Computed values

According to r2SCAN, O trapped at a vacancy in Re (space group P63/mmc) (O next to 3 Re) (remark: not checked against measurements) has a binding energy of interstitial O to the vacancy (positive if they attract, without zero-point energy) of 2.11 eV and a binding energy of interstitial O to the vacancy (positive if they attract, with zero-point energy) of 2.15 eV.